Calculations on stannite Cu2ZnGeS4 ([001]–[100] shear strain: +4.5%) with HSE06 yield a calculated bandgap of 1.65 eV. As measured, unstrained Cu2ZnGeS4 (stannite, I-42m) has a band gap of 2.25 eV (300 K, direct).